| Formula | Case | Theory | Remark | Result |
|---|---|---|---|---|
| intermediate in the aqueous cleavage of the Si-B bond of SiH2(OH)-BH3⁻ (a cluster model of boron-doped silicon) by HF2⁻ | 3 further explicit waters, etchant at 1 mol/L, direct path with no adduct; at this point: with the bond whole | B3LYP-D4/C-PCM | continuum solvation is poor at so high a charge | distance between the central Si and the leaving B 2.238 Å |
| amorphous SiO$_2$ surface at a coverage of 4.1 OH per nm² | surface O atom (bonded to Si; accepting an H bond from N, accepting an H bond from O; 0.4 Å below the adsorbate-free surface's top heavy atom) beside reacted HNEtMe (turned into C3H10N (with H from the slab, with no bond to the surface)), at a coverage of 0.69/nm² | r2SCAN ΔSCF on r2SCAN+rVV10 geometries | its lab check passed, but had no case like this; one small patch, and a learned potential made the glass; the surface is metastable, as it has a lower form; other products may be lower | binding energy E$_b$ of the oxygen 1s level with respect to the vacuum level of the surface without adsorbates (calibrated to one measured line) 535.94 eV; oxygen 1s core-electron binding energy shift (ΔCEBE) from the same level in the substrate -2.26 eV; ΔBE_initial(O 1s) vs. substrate peak -1.95 eV; final-state component of the O 1s CLS (referenced to the substrate line) -0.31 eV |